First-principles data

Pm-3n Nb3Au(111) on P-3m1 Ge2Sb2Te5(0001) by r2SCAN+rVV10 with HSE06 band edges (remark: this method failed a lab check: a barrier's change between two metals on one substrate) → electron barrier 0.466 eV, hole barrier -0.133 eV
L12 NbRh3(110) deposited on monoclinic copper germanium sulfide (010) by r2SCAN+rVV10 with HSE06 band edges (remark: this method failed a lab check: a barrier's change between two metals on one substrate) → electron barrier 0.466 eV, hole barrier 0.764 eV
F-43m NiMnSb(111) on I-42d SiO2(110) by r2SCAN+rVV10 with HSE06 band edges (remark: this method failed a lab check: a barrier's change between two metals on one substrate) → electron barrier 3.43 eV, hole barrier 4.40 eV
tetragonal TiGa3(101) deposited on cubic rubidium sulfide (111), coincidence cell 2 by r2SCAN+rVV10 with HSE06 band edges (remark: this method failed a lab check: a barrier's change between two metals on one substrate) → electron barrier 0.706 eV, hole barrier 2.25 eV
chromium on a silicon(110) substrate by r2SCAN with HSE06 band edges → electron barrier 0.459 eV, hole barrier 0.660 eV; vs observed: Cr on Si: Schottky barrier for electrons 0.61 eV (thick diode, I-V), Schottky barrier for holes 0.5 eV (300 K, p-type, approximate)
Ru on Ge(111) by r2SCAN with HSE06 band edges → electron barrier 0.472 eV, hole barrier 0.180 eV; vs observed: Ru on Ge: Schottky barrier for electrons 0.38 eV (300 K, n-type; average where reported values spread)
CuAu-I-type platinum manganese (110) deposited on rhombohedral RbDyO2(10-14) by r2SCAN+rVV10 with HSE06 band edges (remark: this method failed a lab check: a barrier's change between two metals on one substrate; 4f levels left out) → electron barrier 2.00 eV, hole barrier 3.03 eV
Pm-3m TbZn(110) on P41212 MgAs4(101) by r2SCAN+rVV10 with HSE06 band edges (remark: this method failed a lab check: a barrier's change between two metals on one substrate; 4f levels left out) → electron barrier 0.502 eV, hole barrier 0.900 eV
film of tungsten(110) on zirconium silicate (100) by r2SCAN+rVV10 with HSE06 band edges → electron barrier 1.92 eV
rhombohedral SrSn2As2(0001) deposited on rhombohedral molybdenum disulfide (0001) by r2SCAN+rVV10 with HSE06 band edges (remark: this method failed a lab check: a barrier's change between two metals on one substrate) → electron barrier 0.292 eV, hole barrier 1.12 eV
cubic Co2MnGa(100) deposited on hexagonal beryllium oxide (10-10) by r2SCAN+rVV10 with HSE06 band edges (remark: this method failed a lab check: a barrier's change between two metals on one substrate) → electron barrier 4.91 eV, hole barrier 4.68 eV
3C-Ag(111) deposited on trigonal hafnium disulfide (0001) by r2SCAN+rVV10 with HSE06 band edges (remark: this method failed a lab check: a barrier's change between two metals on one substrate) → electron barrier 0.223 eV, hole barrier 1.62 eV